First-principles data

orthorhombic ordered Cd₀.₆Hg₀.₄Se in Imm2 was studied in Stillinger-Weber (force field), where its atomic volume equals 28 Å³ per atom.

Within r2SCAN+D3(BJ), hexagonal Ta₅BGe₃ in P6₃/mcm is found to have a near-Fermi-level density of states (DOS, window half-width ≈ 0.4 eV) of 0.395 states/eV per atom.

Within HSE06 hybrid DFT, a neutral O vacancy (site 1 of 4) in VP2O7 in P1 (40-atom cell, from the pure elements) is found to have a defect formation enthalpy ΔHf of 2.2 eV.

Within r2SCAN+D3(BJ)-ATM, a neutral sulfur-on-tin antisite defect (S_Sn) in trigonal Nb₂ZrSnS₈ in P3m1 (48-atom cell, chemical potentials of the pure elements) is found to have a defect formation enthalpy ΔHf of 3.0 eV.

Within HSE06+D3, a two-dimensional (2D) nanosheet of monoclinic SnZrS₄ in Cm (1 ML) is found to have a calculated minimum vertical band gap of 1.848 eV.

Within WC, the (010) surface of CoRhAs2 in P21/m (3.5 Å film) is found to have an electron work function of 5.0 eV.

Within r2SCAN meta-GGA, the (010) surface of Li2Ba2ZrS5 in C2/m (4.0 Å film) is found to have a calculated bandgap of 2.9 eV.

Within SevenNet-0 (machine-learned potential), a neutral iron monovacancy (V_Fe) (site 2 of 3) in rhombohedral Fe₉NbTa₂ in R-3m (36-atom cell, chemical potentials of the pure elements) is found to have a defect formation enthalpy ΔHf of 1.1 eV.

Within r2SCAN meta-GGA, tetragonal ordered Ta₀.₅Nb₀.₅C in P4/nmm is found to have a near-Fermi-level density of states (DOS, window half-width ≈ 0.4 eV) of 0.323 states/eV per atom.

Within HSE06 hybrid DFT, Sb substituting for Se (site 1 of 5) in Cd8Se5Te3 in Pm (1 in 10) is found to have a substitution energy E_sub of 2.5 eV.

Within DFT (PBEsol), tetragonal Co₅CrAs in P4/mmm is found to have a near-Fermi-level density of states (DOS, window half-width ≈ 0.4 eV) of 1.039 states/eV per atom, a degree of spin polarisation around EF of -18.88 % and a maximum local spin moment of 0.704 μB.

trigonal Ca₄Sr₂Ba in P3m1 was studied in PET-MAD-S 1.6 (machine-learned potential), where its atomic volume equals 50 Å³ per atom.

Within r2SCAN meta-GGA, orthorhombic AlGa₂Ta₈GeC₄ in Imm2 is found to have an atomic volume of 14 Å³ per atom.

A neutral palladium-on-silver antisite defect (Pd_Ag) in monoclinic Sn₂Cu₄AgPd in Pm (32 atoms per supercell) was studied in r2SCAN meta-GGA, where its average displacement of first-nearest-neighbor atoms away from the defect site equals -0.032 Å and its greatest distance moved by any host atom equals 0.088 Å.

trigonal Pd₂PtY₃Mg₃ in P31m was studied in r2SCAN+SOC, where its near-Fermi-level density of states (DOS, window half-width ≈ 0.4 eV) equals 0.681 states/eV per atom.

Within HSE06 hybrid DFT, Sn substituting for Si in Ba2MgSi2O7 in P-421m (1 in 8) is found to have a calculated largest Eg near the Fermi energy of 5.492 eV and a calculated occupied-unoccupied gap of 5.492 eV. Measurements on Ba2MgSi2O7 (phase not stated) find a band gap of 7.44 eV (approximate, host of Eu-doped phosphor, photoluminescence excitation).

Bi substituting for Cu in Cu2HgSiSe4 in Pmn21 (1 in 8) was studied in r2SCAN meta-GGA, where its calculated largest Eg near the Fermi energy equals 0.347 eV and its calculated occupied-unoccupied gap equals 0.000 eV.

rhombohedral Bi₃In₄SbS₈ in R-3m was studied in MACE-MPA-0 (machine-learned potential), where its bulk modulus K equals 69 GPa.

Within r2SCAN meta-GGA, a tetragonal AlCuBaSi₂(100) slab in I-4m2 (8.7 Å thick layer) is found to have a surface energy γ of 0.8 J/m2.

Within HSE06 hybrid DFT, a tetragonal Ga₅Ti₂(100) slab in P4/mbm (18.1 Å thick layer) is found to have a near-Fermi-level density of states (DOS, window half-width ≈ 0.2 eV) of 0.502 states/eV per atom.

Within DFT (PBEsol), a tetragonal La₃Si₂C₂(100) slab in I4/mmm (5.7 Å thick layer) is found to have a near-Fermi-level density of states (DOS, window half-width ≈ 0.2 eV) of 0.763 states/eV per atom.

The (110) surface of Ti2V2Ir in I4/mmm (8.6 Å film) was studied in SevenNet-l3i5 (machine-learned potential), where its surface energy γ equals 1.7 J/m2.

A neutral boron monovacancy (V_B) in hexagonal UB₂ in P6/mmm (36-atom supercell, U-rich conditions) was studied in r2SCAN+D4 (remark: doubtful: it includes the strain energy of another functional's geometry), where its defect formation enthalpy ΔHf equals 2.6 eV.

Within HSE06 hybrid DFT, a hafnium-on-scandium substitution (Hf_Sc) in rhombohedral Sc₃C₂ in R-3c (1-in-18 replacement) (remark: doubtful: the cells may differ in a second way, such as a distortion that only some of them made, so their differences needn't come from the stated change) is found to have a near-Fermi-level density of states (DOS, window half-width ≈ 0.4 eV) of 0.426 states/eV per atom.

Within PET-MAD-S 1.6 (machine-learned potential), a neutral gallium monovacancy (V_Ga) (4-fold site) in tetragonal Ga₂Ag₂Ca in P4/nmm (30-atom cell, chemical potentials of the pure elements) is found to have a defect formation enthalpy ΔHf of 0.9 eV.

Within DFT (PBEsol), an orthorhombic Na₃BrI₂(010) slab in Immm (9.4 Å thick layer) is found to have a VBM depth below vacuum of 5.8 eV.

an orthorhombic IrF₄(100) slab in Fdd2 (7.0 Å thick layer) was studied in HSE06 hybrid DFT, where its calculated bandgap equals 0.5 eV.

a tetragonal AlZnBaSi₂(100) slab in I-4m2 (8.9 Å thick layer) was studied in MACE-MPA-0 (machine-learned potential), where its surface energy γ equals 0.7 J/m2.

hexagonal SnPtSc in P-62m was studied in LDA (VWN), where its near-Fermi-level density of states (DOS, window half-width ≈ 0.4 eV) equals 0.364 states/eV per atom.

Within evGW0@r2SCAN, CaAg2GeF8 in Cmmm is found to have a calculated largest Eg near the Fermi energy of 5.522 eV and a calculated occupied-unoccupied gap of 5.522 eV.

Within r2SCAN meta-GGA, a rhombohedral Ni₃Pd(11-20) slab in R-3m (6.4 Å thick layer) is found to have a magnetization M of 0.7 Bohr magnetons per atom.

A neutral Ga vacancy in Ti5GaSi2 in I4/mcm (32-atom cell) was studied in r2SCAN meta-GGA, where its near-Fermi-level density of states (DOS, window half-width ≈ 0.4 eV) equals 1.091 states/eV per atom.